DFT results

WC run on ZrPt6Ag (P4/mmm), +2.4% biaxial strain in the (001) plane, other dimensions held finished: density of states within about 0.2 eV of the Fermi level = 0.949 states/eV per atom